{"formula": "O vacancy with added H and F near the interface of amorphous SiO2 on amorphous InGaZnO4", "case": "distance from interface 1 into the amorphous SiO2: 5.6 Å", "xc": "HISS", "remark": "one site in one model; not checked against measurements", "ΔE of passivation exchanging atoms with molecular H2 and F2 (negative means exothermic), E_F = midgap of amorphous InGaZnO4 [eV]": -5.13, "passivation reaction energy (negative if exothermic) from HF (Fermi level at mid-gap of amorphous InGaZnO4) [eV]": -2.09}
{"formula": "an O vacancy with added H and F near the interface of amorphous Al2O3 on amorphous In3GaZn2O8", "case": "0.4 Å into the amorphous Al2O3 from interface 1", "xc": "r2SCAN meta-GGA", "remark": "one site in one model; a lower structure may be missing; not checked against measurements", "ΔE of passivation exchanging atoms with molecular H2 and F2 (negative means exothermic), E_F = midgap of amorphous In3GaZn2O8 [eV]": -4.62, "passivation reaction energy (negative if exothermic) from HF (Fermi level at mid-gap of amorphous In3GaZn2O8) [eV]": -1.80}